Simulation summary

HSE06@PBE predicts that triclinic SnGeSi$_{2}$O$_{8}$ (space group P1) has a calculated band gap of 5.40 eV.
DFT-PBEsol gives the (11$\bar{2}$0) surface plane of trigonal V$_{3}$CoNi$_{2}$Si$_{3}$ (space group P3m1) (5.6 Å thick film) a calculated band gap of 0.00 eV.